monoclinic Rb3InSe3 (C2/m) by r²SCAN+rVV10 -> average QTAIM charge of Rb 0.80 e, average QTAIM charge of In 1.07 e, average QTAIM charge of Se -1.16 e
orthorhombic La2Rh3Au4 (Fmmm) by r2SCAN -> 5d orbital population per La atom (occupied states) 2.2, barycentre of the filled part of the La 5d band referenced to the Fermi energy -3.05 eV, 4f orbital population per La atom (occupied states) 0.2, barycentre of the filled part of the La 4f band referenced to the Fermi energy -2.32 eV, 4d orbital population per Rh atom (occupied states) 8.3, barycentre of the filled part of the Rh 4d band referenced to the Fermi energy -2.32 eV
trigonal Na2GeTeO6 (P-31c) by r2SCAN -> hole effective mass in the ab plane 16 mₑ, effective hole mass along the crystallographic c axis 32 mₑ
hexagonal La3PdGa3Ge2 (P-62m) by r2SCAN -> unscreened free-electron (Drude) plasma energy 2.95 eV, smallest principal Drude plasma energy ħω_p 2.81 eV, lowest plasmon energy ħω_pl 13.72 eV, solar energy absorption of an opaque layer 44 %, visible transmittance T_vis at a film thickness of 10 nm 18 %, spectral width of the hyperbolic regime 0.00 eV
hexagonal Mg14CoSn (P-6m2), 119Sn Mössbauer parameters by r2SCAN -> Sn isomer shift relative to CaSnO3 or SnO2 2.25 mm/s, Mössbauer quadrupole splitting of tin -0.20 mm/s, V_zz(Sn) 2.41 ×10²¹ V/m², (V_xx − V_yy)/V_zz at the Sn site 0.01
rhombohedral K2MnZr3S8 (R3m) by r²SCAN+rVV10 -> mean Bader atomic volume of potassium 22.5 Å³, mean Bader atomic volume of manganese 11.6 Å³, mean Bader atomic volume of zirconium 12.3 Å³, mean Bader atomic volume of sulfur 31.3 Å³
cubic Cs2LiFeBr6 (Fm-3m) by r²SCAN+U+rVV10 -> net magnetization 0.00 μB per atom
rhombohedral Cu3ZnSi (R-3m) by r2SCAN -> maximum ρλ over the transport axes 18.5 ×10⁻¹⁶ Ω m²
rhombohedral Nb3O (R-3c) by r2SCAN -> mean Bader atomic volume of niobium 17.0 Å³, mean Bader atomic volume of oxygen 8.6 Å³
monoclinic NbPd8Al2 (C2/m) by r2SCAN -> C44 74.8 GPa, C55 28.0 GPa, C66 92.2 GPa, C15 -5.6 GPa, C25 20.2 GPa, C35 3.2 GPa
tetragonal Sr2Ir4ZnSn3 (P-4m2) by r2SCAN -> 5p orbital population per Sn atom (occupied states) 2.9, barycentre of the filled part of the Sn 5p band referenced to the Fermi energy -3.51 eV
cubic AuGaAl (F-43m) by r2SCAN -> 5d orbital population per Au atom (occupied states) 9.5, barycentre of the filled part of the Au 5d band referenced to the Fermi energy -6.13 eV, 4s orbital population per Ga atom (occupied states) 1.2, barycentre of the filled part of the Ga 4s band referenced to the Fermi energy -6.75 eV, 4p orbital population per Ga atom (occupied states) 2.3, barycentre of the filled part of the Ga 4p band referenced to the Fermi energy -3.78 eV